Within DFT (r2SCAN), the In vacancy neighboring an interstitial H atom in CuAu-I ordered In0.5Ga0.5As (In and Ga in alternate (001) planes (the real alloy is mostly random), charge -2, Cs symmetry, local vibrational mode: the highest of 3, mainly a stretch of As-H) is found to have a ν_anh(0→1) of the uncoupled mode of 2039 1/cm, an anharmonic first-overtone frequency of 3959 1/cm, an anharmonic fundamental ν_01 after H → D isotopic substitution of 1476 1/cm, a ν(H)/ν(D) (anharmonic) of 1.382 and an anharmonic frequency shift relative to the harmonic value of -5.3 %.

Within DFT (r2SCAN), P on Te's site next to interstitial H in ZnTe in F-43m (charge 0, C3v symmetry, local vibrational mode: the highest of 7 found about its light atoms, mainly a stretch of P-H) (remark: the defect has a further local mode, which wasn't calculated) is found to have a ν_anh(0→1) of the uncoupled mode of 2142 1/cm, an anharmonic first-overtone frequency of 4210 1/cm, an anharmonic fundamental ν_01 after H → D isotopic substitution of 1554 1/cm, a ν(H)/ν(D) (anharmonic) of 1.379 and an anharmonic frequency shift relative to the harmonic value of -4.0 %.

Within DFT (r2SCAN), substitutional S on the P site neighboring an interstitial H atom in zinc-blende GaP (charge 0, C3v symmetry, local vibrational mode: the highest of 3 found about its light atoms, mainly a stretch of Ga-H) (remark: the neighbours' giving way would lower it by roughly 2%) is found to have a ν_anh(0→1) of the uncoupled mode of 1635 1/cm, an anharmonic first-overtone frequency of 3215 1/cm, an anharmonic fundamental ν_01 after H → D isotopic substitution of 1174 1/cm, a ν(H)/ν(D) (anharmonic) of 1.393 and an anharmonic frequency shift relative to the harmonic value of -3.5 %.

Within DFT (r2SCAN), substitutional P on the Si site neighboring an interstitial H atom in O4 Si1 Zr1 in I41/amd, #141 (charge -2, C1 symmetry, local vibrational mode: the highest of 2, mainly a stretch of P-H) (remark: the structure may be metastable in r2SCAN) is found to have a ν_anh(0→1) of the uncoupled mode of 2477 1/cm, an anharmonic first-overtone frequency of 4886 1/cm, an anharmonic fundamental ν_01 after H → D isotopic substitution of 1793 1/cm, a ν(H)/ν(D) (anharmonic) of 1.382 and an anharmonic frequency shift relative to the harmonic value of -2.9 %.